Crystal  Space group  Method  Result
Sb2Se  P-3m1  r²SCAN+rVV10  one-dimensional r.m.s. amplitude of vibration of antimony atoms at 0 K 0.043 angstrom; one-dimensional r.m.s. amplitude of vibration of selenium atoms at 0 K 0.049 angstrom
Zn2P2Se6  R-3  r²SCAN+rVV10  one-dimensional r.m.s. amplitude of vibration of zinc atoms at 0 K 0.057 angstrom; one-dimensional r.m.s. amplitude of vibration of phosphorus atoms at 0 K 0.047 angstrom; one-dimensional r.m.s. amplitude of vibration of selenium atoms at 0 K 0.045 angstrom
rhombohedral nickel trifluoride  R-3  r²SCAN+U  one-dimensional r.m.s. amplitude of vibration of nickel atoms at 0 K 0.037 angstrom; one-dimensional r.m.s. amplitude of vibration of fluorine atoms at 0 K 0.059 angstrom
tetragonal thorium nitride chloride  P4/nmm  r2SCAN meta-GGA  one-dimensional r.m.s. amplitude of vibration of thorium atoms at 0 K 0.027 angstrom; one-dimensional r.m.s. amplitude of vibration of nitrogen atoms at 0 K 0.053 angstrom; one-dimensional r.m.s. amplitude of vibration of chlorine atoms at 0 K 0.059 angstrom
orthorhombic Ca3 Ga2 P4  Pnnm  r2SCAN meta-GGA  one-dimensional r.m.s. amplitude of vibration of calcium atoms at 0 K 0.053 angstrom; one-dimensional r.m.s. amplitude of vibration of gallium atoms at 0 K 0.043 angstrom; one-dimensional r.m.s. amplitude of vibration of phosphorus atoms at 0 K 0.051 angstrom
monoclinic Se6 Sn5  C2/m  r²SCAN+rVV10  one-dimensional r.m.s. amplitude of vibration of tin atoms at 0 K 0.045 angstrom; one-dimensional r.m.s. amplitude of vibration of selenium atoms at 0 K 0.049 angstrom
avogadrite (KBF4)  Pnma  r2SCAN meta-GGA  one-dimensional r.m.s. amplitude of vibration of potassium atoms at 0 K 0.066 angstrom; one-dimensional r.m.s. amplitude of vibration of boron atoms at 0 K 0.063 angstrom; one-dimensional r.m.s. amplitude of vibration of fluorine atoms at 0 K 0.079 angstrom
monoclinic Ca1 Mg1 Se4 Sr2  P2/m  r²SCAN+rVV10  one-dimensional r.m.s. amplitude of vibration of strontium atoms at 0 K 0.043 angstrom; one-dimensional r.m.s. amplitude of vibration of calcium atoms at 0 K 0.051 angstrom; one-dimensional r.m.s. amplitude of vibration of magnesium atoms at 0 K 0.069 angstrom; one-dimensional r.m.s. amplitude of vibration of selenium atoms at 0 K 0.044 angstrom
tetragonal titanium trialuminide  I4/mmm  r2SCAN meta-GGA  one-dimensional r.m.s. amplitude of vibration of titanium atoms at 0 K 0.039 angstrom; one-dimensional r.m.s. amplitude of vibration of aluminum atoms at 0 K 0.050 angstrom
CaP3  P-1  r2SCAN meta-GGA  one-dimensional r.m.s. amplitude of vibration of calcium atoms at 0 K 0.054 angstrom; one-dimensional r.m.s. amplitude of vibration of phosphorus atoms at 0 K 0.051 angstrom
Sr7CaPt2O12  R32  r2SCAN meta-GGA  one-dimensional r.m.s. amplitude of vibration of strontium atoms at 0 K 0.039 angstrom; one-dimensional r.m.s. amplitude of vibration of calcium atoms at 0 K 0.044 angstrom; one-dimensional r.m.s. amplitude of vibration of platinum atoms at 0 K 0.026 angstrom; one-dimensional r.m.s. amplitude of vibration of oxygen atoms at 0 K 0.057 angstrom
Sr2Pd2In  C2/c  r2SCAN meta-GGA  one-dimensional r.m.s. amplitude of vibration of strontium atoms at 0 K 0.046 angstrom; one-dimensional r.m.s. amplitude of vibration of palladium atoms at 0 K 0.044 angstrom; one-dimensional r.m.s. amplitude of vibration of indium atoms at 0 K 0.040 angstrom